Computed values

a shorted metal-ferroelectric-metal structure of Pca2_1 Hf0.5Zr0.5O2(001) with W(110) as top and bottom electrodes (8 cation planes thick, ordered alloy, bcc W strained to fit the film, abrupt single-domain model, polarization counted from cubic fluorite, with Y in place of all the outermost cations and 1/2 O removed for each outermost cation at its top interface, at the bottom electrode) was studied in LDA on r2SCAN+rVV10 geometries (remark: the same calculation in r2SCAN+rVV10 missed its lab check; includes any change in the interface's bonding), where its electron barrier with polarization pointing away from the electrode minus that with it pointing toward the electrode equals -0.47 eV.
Within spin-polarized r2SCAN+rVV10 on geometries relaxed without spin, a (001)-oriented SrRuO3/P4mm-BaTiO3/SrRuO3 heterostructure with RuO2-terminated electrodes under short-circuit boundary conditions (17 cation planes thick, ending in BaO, cubic perovskite SrRuO3 strained to fit the film, abrupt single-domain model, with Pb in place of all the outermost cations at its top interface, at the top electrode) (remark: the same calculation in r2SCAN+rVV10 missed its lab check; sensitive to spin; a band edge is near the Fermi level in r2SCAN+rVV10, so carriers may spill into the film; includes any change in the interface's bonding) is found to have an electron barrier with polarization pointing away from the electrode minus that with it pointing toward the electrode of 0.57 eV.
a shorted thin-film capacitor of wurtzite-structured Ga0.67Sc0.33N(0001) with N-terminated TaN(111) as top and bottom electrodes (8 cation planes in the film, cation-ordered with zigzag chains of the minority species, lattice mismatch taken up by straining the rock-salt TaN, sharp-interface monodomain model) was studied in RPBE on r2SCAN+rVV10 geometries (remark: the same calculation in r2SCAN+rVV10 missed its lab check; the electrode is strained by up to 6.5%; an electrode reconstructed; includes any change in the interface's bonding), where its electron barrier with polarization pointing away from the electrode minus that with it pointing toward the electrode equals 0.32 eV.
a shorted metal-ferroelectric-metal structure of Pca2_1 Hf0.5Zr0.5O2(001) with Mo(110) as top and bottom electrodes (8 cation planes thick, ordered alloy, bcc Mo strained to fit the film, abrupt single-domain model, polarization counted from cubic fluorite, with W in place of all the outermost cations and 1 O added for each outermost cation at its top interface, at the bottom electrode) was studied in TASK on r2SCAN+rVV10 geometries (remark: the same calculation in r2SCAN+rVV10 missed its lab check; includes any change in the interface's bonding), where its electron barrier with polarization pointing away from the electrode minus that with it pointing toward the electrode equals 0.20 eV.
Within RPBE on r2SCAN+rVV10 geometries, a shorted metal-ferroelectric-metal structure of Pca2_1 HfO2(001) with Re(0001) as top and bottom electrodes (8-cation-layer monodomain film, sharp interfaces, hcp Re electrodes strained to the film lattice, P referenced to cubic fluorite) (remark: the same calculation in r2SCAN+rVV10 missed its lab check; the electrode is strained by up to 5.3%; includes any change in the interface's bonding) is found to have an electron barrier with polarization pointing away from the electrode minus that with it pointing toward the electrode of -1.00 eV.
a (001)-oriented ferroelectric BaTiO3 film (P4mm) sandwiched between short-circuited rhodium-terminated RhAl(001) electrodes (TiO2-terminated film of 17 cation planes, RhAl electrodes (CsCl structure) coherently strained to the film, sharp interfaces, monodomain) was studied in r2SCAN+rVV10 (remark: this method missed its lab check; the electrode is strained by up to 5.7%; carriers spilled into the film in r2SCAN+rVV10, so barriers and fields reflect a pinned band edge, not the interface; includes any change in the interface's bonding), where its electron barrier with polarization pointing away from the electrode minus that with it pointing toward the electrode equals 0.51 eV, its electron barrier change ΔΦ_n upon switching, scaled to the thick-film limit (polarization away from the electrode minus toward it) equals 0.65 eV and its effective charge-screening length l_eff equals 0.084 Å.
Within spin-polarized r2SCAN+rVV10 on geometries relaxed without spin, the TiN/o-Hf0.5Zr0.5O2/TiN stack in short circuit ((001)-oriented Pca2_1 film, Ti-terminated (111) electrodes) (8 cation planes thick, ordered alloy, rock-salt TiN strained to fit the film, abrupt single-domain model, polarization counted from cubic fluorite, with 1 O removed for each outermost cation at its top interface, at the bottom electrode) (remark: the same calculation in r2SCAN+rVV10 missed its lab check; a band edge is near the Fermi level in r2SCAN+rVV10, so carriers may spill into the film; includes any change in the interface's bonding) is found to have an electron barrier with polarization pointing away from the electrode minus that with it pointing toward the electrode of 0.27 eV.
a shorted thin-film capacitor of wurtzite-structured AlN(0001) with V-terminated VN(111) as top and bottom electrodes (sharp-interface monodomain model, 8 cation planes, VN (NaCl prototype, Fm-3m) strained to the film's in-plane cell) was studied in PBEsol on r2SCAN+rVV10 geometries (remark: the same calculation in r2SCAN+rVV10 missed its lab check; the electrode is strained by up to 5.6%; an electrode reconstructed; includes any change in the interface's bonding), where its electron barrier with polarization pointing away from the electrode minus that with it pointing toward the electrode equals -1.22 eV.
a short-circuited Pt(111)/wurtzite Ga0.67Sc0.33N(0001)/Pt(111) capacitor (t_FE = 8 cation layers, ordered alloy (minority-cation zigzag chains), Pt (fcc) strained to the FE, abrupt interfaces, single domain) was studied in PBEsol on r2SCAN+rVV10 geometries (remark: the same calculation in r2SCAN+rVV10 missed its lab check; includes any change in the interface's bonding), where its electron barrier with polarization pointing away from the electrode minus that with it pointing toward the electrode equals -0.26 eV.
a slab of Pca2_1 ZrO2(111) in contact on both sides with the Si face of short-circuited NiSi2(111) electrodes (monodomain ferroelectric 6 cation layers thick, NiSi2 (CaF2 structure) constrained to its in-plane lattice, abrupt interfaces, polarization with respect to Fm-3m fluorite) was studied in LDA on r2SCAN+rVV10 geometries (remark: the same calculation in r2SCAN+rVV10 missed its lab check; the electrode is strained by up to 5.6%; includes any change in the interface's bonding), where its electron barrier with polarization pointing away from the electrode minus that with it pointing toward the electrode equals -0.35 eV.
a shorted thin-film capacitor of wurtzite-structured AlN(0001) with C-terminated TaC(111) as top and bottom electrodes (sharp-interface monodomain model, 8 cation planes, TaC (NaCl prototype, Fm-3m) strained to the film's in-plane cell) was studied in LDA on r2SCAN+rVV10 geometries (remark: the same calculation in r2SCAN+rVV10 missed its lab check; includes any change in the interface's bonding), where its electron barrier with polarization pointing away from the electrode minus that with it pointing toward the electrode equals -1.55 eV.
Within PBEsol with a finer k-mesh on r2SCAN+rVV10 geometries, a shorted thin-film capacitor of wurtzite-structured GaN(0001) with O-terminated IrO2(101) as top and bottom electrodes (8 cation layers, rutile IrO2 strained to match the film, single-domain state) (remark: the same calculation in r2SCAN+rVV10 missed its lab check; the electrode is strained by up to 5.6%; an interface reacted; includes any change in the interface's bonding) is found to have an electron barrier with polarization pointing away from the electrode minus that with it pointing toward the electrode of -0.60 eV.
Within TASK on r2SCAN+rVV10 geometries, a shorted thin-film capacitor of wurtzite-structured AlN(0001) with Nb-terminated NbN(111) as top and bottom electrodes (sharp-interface monodomain model, 8 cation planes, NbN (NaCl prototype, Fm-3m) strained to the film's in-plane cell) (remark: the same calculation in r2SCAN+rVV10 missed its lab check; an electrode reconstructed; includes any change in the interface's bonding) is found to have an electron barrier with polarization pointing away from the electrode minus that with it pointing toward the electrode of 0.53 eV.
the TaN/o-Hf0.5Zr0.5O2/TaN stack in short circuit ((001)-oriented Pca2_1 film, Ta-terminated (111) electrodes) (ordered alloy, 8 cation layers thick, TaN (NaCl structure) strained to the film's in-plane lattice, single-domain state, abrupt interfaces, polarization zero at cubic fluorite) was studied in LDA on r2SCAN+rVV10 geometries (remark: the same calculation in r2SCAN+rVV10 missed its lab check; an electrode reconstructed; includes any change in the interface's bonding), where its electron barrier with polarization pointing away from the electrode minus that with it pointing toward the electrode equals -0.57 eV.
Within r2SCAN+rVV10, a (001)-oriented SrRuO3/P4mm-PbTiO3/SrRuO3 heterostructure with SrO-terminated electrodes under short-circuit boundary conditions (17 cation planes thick, ending in TiO2, cubic perovskite SrRuO3 strained to fit the film, abrupt single-domain model, with Zr in place of all the outermost cations at its top interface, at the top electrode) (remark: this method missed its lab check; sensitive to spin; a band edge is near the Fermi level in r2SCAN+rVV10, so carriers may spill into the film; carriers spilled into the film in r2SCAN+rVV10, so barriers and fields reflect a pinned band edge, not the interface; includes any change in the interface's bonding) is found to have an electron barrier with polarization pointing away from the electrode minus that with it pointing toward the electrode of 0.73 eV, an electron barrier change ΔΦ_n upon switching, scaled to the thick-film limit (polarization away from the electrode minus toward it) of 1.06 eV and an effective charge-screening length l_eff of 0.051 Å.
Within PBEsol on r2SCAN+rVV10 geometries, the short-circuited Ir/BaTiO3/Ir heterostructure (tetragonal P4mm film, all layers (001)-oriented) (17 cation planes thick, ending in BaO, fcc Ir strained to fit the film, abrupt single-domain model) (remark: the same calculation in r2SCAN+rVV10 missed its lab check; carriers spilled into the film in r2SCAN+rVV10, so barriers and fields reflect a pinned band edge, not the interface; includes any change in the interface's bonding) is found to have an electron barrier with polarization pointing away from the electrode minus that with it pointing toward the electrode of -0.90 eV.
a short-circuited WN(0001)/AlN(0001)/WN(0001) capacitor with a wurtzite film and W-terminated electrodes (single-domain film of 8 cation layers, abrupt interfaces, NiAs-type WN coherently strained to the film) was studied in PBEsol with a finer k-mesh on r2SCAN+rVV10 geometries (remark: the same calculation in r2SCAN+rVV10 missed its lab check; includes any change in the interface's bonding), where its electron barrier with polarization pointing away from the electrode minus that with it pointing toward the electrode equals -0.71 eV.
a shorted capacitor of wurtzite Al0.86Sc0.14N (0001) between Pt(111) electrodes (8 cation planes thick, ordered alloy with zigzag chains of the rarer cation, fcc Pt strained to fit the film, abrupt single-domain model) was studied in RPBE on r2SCAN+rVV10 geometries (remark: the same calculation in r2SCAN+rVV10 missed its lab check; includes any change in the interface's bonding), where its electron barrier with polarization pointing away from the electrode minus that with it pointing toward the electrode equals -0.21 eV.
a (001)-oriented ferroelectric PbTiO3 film (P4mm) sandwiched between short-circuited nickel-terminated NiAl(001) electrodes (TiO2-terminated film of 17 cation planes, NiAl electrodes (CsCl structure) coherently strained to the film, sharp interfaces, monodomain) was studied in RPBE on r2SCAN+rVV10 geometries (remark: the same calculation in r2SCAN+rVV10 missed its lab check; carriers spilled into the film in r2SCAN+rVV10, so barriers and fields reflect a pinned band edge, not the interface; includes any change in the interface's bonding), where its electron barrier with polarization pointing away from the electrode minus that with it pointing toward the electrode equals 1.00 eV.
Within TASK on r2SCAN+rVV10 geometries, a shorted thin-film capacitor of wurtzite-structured Al0.75Sc0.25N(0001) with C-terminated TaC(111) as top and bottom electrodes (8 cation planes in the film, cation-ordered with zigzag chains of the minority species, lattice mismatch taken up by straining the rock-salt TaC, sharp-interface monodomain model) (remark: the same calculation in r2SCAN+rVV10 missed its lab check; includes any change in the interface's bonding) is found to have an electron barrier with polarization pointing away from the electrode minus that with it pointing toward the electrode of -0.84 eV.
a short-circuited Pt(111)/wurtzite Zn0.67Mg0.33O(0001)/Pt(111) capacitor (t_FE = 8 cation layers, ordered alloy (minority-cation zigzag chains), Pt (fcc) strained to the FE, abrupt interfaces, single domain) was studied in r2SCAN+rVV10 (remark: this method missed its lab check; includes any change in the interface's bonding), where its electron barrier with polarization pointing away from the electrode minus that with it pointing toward the electrode equals -0.58 eV, its electron barrier change ΔΦ_n upon switching, scaled to the thick-film limit (polarization away from the electrode minus toward it) equals -0.57 eV and its effective charge-screening length l_eff equals -0.030 Å.
the short-circuited Pt/BaTiO3/Pt heterostructure (tetragonal P4mm film, all layers (001)-oriented) (21 cation planes thick, ending in BaO, fcc Pt strained to fit the film, abrupt single-domain model) was studied in TASK on r2SCAN+rVV10 geometries (remark: the same calculation in r2SCAN+rVV10 missed its lab check; includes any change in the interface's bonding), where its electron barrier with polarization pointing away from the electrode minus that with it pointing toward the electrode equals -0.52 eV.
a shorted capacitor of polar (Pca21) ZrO2 (001) between IrAl(110) electrodes (8 cation planes thick, CsCl-type IrAl strained to fit the film, abrupt single-domain model, polarization counted from cubic fluorite) was studied in r2SCAN+rVV10 (remark: this method missed its lab check; sensitive to the k-mesh; includes any change in the interface's bonding), where its electron barrier with polarization pointing away from the electrode minus that with it pointing toward the electrode equals -0.11 eV, its electron barrier change ΔΦ_n upon switching, scaled to the thick-film limit (polarization away from the electrode minus toward it) equals -0.11 eV and its effective charge-screening length l_eff equals -0.009 Å.
the WN/o-HfO2/WN stack in short circuit ((001)-oriented Pca2_1 film, W-terminated (0001) electrodes) (8 cation layers thick, NiAs-type WN strained to match the film, abrupt interfaces, single domain, polarization referenced to cubic fluorite) was studied in TASK on r2SCAN+rVV10 geometries (remark: the same calculation in r2SCAN+rVV10 missed its lab check; the electrode is strained by up to 6.7%; includes any change in the interface's bonding), where its electron barrier with polarization pointing away from the electrode minus that with it pointing toward the electrode equals -0.47 eV.